DFT results

Y2(CN2)3 [C2/m], interstitial Li
functional: r2SCAN meta-GGA
effective volume of one added lithium atom: 2.5 Å³
net cell magnetic moment change ΔM for one added Li atom: 0.00 μB

Pt7Au [Fm-3m], interstitial Li
functional: r2SCAN meta-GGA
effective volume of one added lithium atom: 13.5 Å³
net cell magnetic moment change ΔM for one added Li atom: 8.18 μB